r2SCAN molecular dynamics run on initially clean Al(100) with 6.3 F atoms added per nm², recoil ejection of F from the surface, single trajectory, topmost F bonded to 1 surface Al atom and given 8.199 eV of kinetic energy along the outward normal, 1.27 nm² supercell, T = 0 K finished: height of the F atom above its initial position at 6.16 fs = 0.53 Å, height of the F atom above its initial position at 13.51 fs = 1.07 Å, height of the F atom above its initial position at 21.03 fs = 1.51 Å, height of the F atom above its initial position at 32.28 fs = 2.04 Å, height of the F atom above its initial position at 45.99 fs = 2.57 Å, height of the F atom above its initial position at 58.79 fs = 3.02 Å
r2SCAN molecular dynamics run on initially bare monoclinic HfO2(-111), then modified (O replaced by 2 F: 0.8 per nm²), recoil ejection of F from the surface, kick along the outward normal to the F atom, which has 3 F-Hf bonds to the surface and is outermost, 1.31 nm² cell at 0 K, one trajectory after a recoil of 7.889 eV finished: height of the F atom above its initial position at 6.15 fs = 0.54 Å, height of the F atom above its initial position at 12.93 fs = 1.07 Å, height of the F atom above its initial position at 19.24 fs = 1.52 Å, height of the F atom above its initial position at 27.68 fs = 2.05 Å, height of the F atom above its initial position at 37.01 fs = 2.58 Å, height of the F atom above its initial position at 45.41 fs = 3.02 Å